r²SCAN+rVV10 gives one HCl molecule on free-standing graphene with a six-atom hole (one ring) whose 6 rim atoms each carry one H (at the transition state for passing through) a shortest distance from the molecule's H to the sheet's C of 2.05 Å, a Cl-H bond length in the molecule of 1.298 Å, a widening of the opening (mean in-plane move of the nearest atoms away from the guest) of 0.12 Å, a largest displacement of an atom of the sheet of 1.42 Å, a deformation energy of the sheet of 0.99 eV and a net spin moment of 0.00 μB.